First-principles data

DFT (LDA) run on Co2NiSi6 (P-3m1), germanium substituting for silicon (next to 4 Co), 1/24 substitution finished: mean density of states in a window of roughly ±0.4 eV centred on EF = 0.260 states/eV per atom
DFT-PBE run on Li2AgNbS4 (P-42m) finished: GH = 8.06 GPa, E_Hill = 20.28 GPa, highest zone-center phonon frequency of the computed cell = 447.6 1/cm, Hill-averaged Poisson ratio = 0.259, polycrystalline longitudinal sound velocity = 3.127 km s⁻¹, aggregate shear-wave velocity VS = 1.784 km s⁻¹